Simulation summary

When PdS$_2$ (space group P$\bar{3}$m1, no. 164) is calculated with GGA-PBE, the density of electronic states g(E) within roughly 0.2 eV on either side of the Fermi level is 0.308 states/eV per atom and the average band velocity magnitude at E$_F$ is 4.200 10⁵ m/s.

We ran GGA-PBEsol on Al$_8$CoY$_2$ (space group P4/mmm, no. 123) (lattice fixed to that of Y$_2$CoGa$_8$) and found that its density of electronic states g(E) within roughly 0.4 eV on either side of the Fermi level is 0.314 states/eV per atom.

When Ge$_6$S$_5$Se (space group P2/m, no. 10) is calculated with r²SCAN, the crystal density is 4.671 g cm⁻³, the average nearest-neighbor distance is 2.701 angstrom, the a-axis length is 6.649 angstrom, the lattice constant b is 3.841 angstrom, the lattice parameter c is 9.399 angstrom and the β (conventional cell) is 90.07 °.

We ran LAK on Ba2TiTaO6 (space group P4/mmm) and found that its net magnetization is 0.07 μB per atom.

When Si$_4$C$_3$Ge (space group P6$_3$mc, no. 186) is calculated with PW91, the V/N is 12.8 Å³/atom.

We ran GGA-PBE on ordered YGa$_{0.5}$In$_{0.5}$N$_2$ (space group R3m, no. 160) and found that its direction-averaged hole mass m$_h$ (harmonic mean) is 0.642 m0.

When Ag$_3$Ni$_4$Ca$_2$ (space group Cmcm, no. 63) is calculated with GGA-PBE, the net magnetization is 0.08 μB per atom.

We ran r²SCAN on ScGeSbTe4 (space group Cmme) (+1.6% biaxial strain in the (001) plane) and found that its V/N is 31.1 Å³/atom.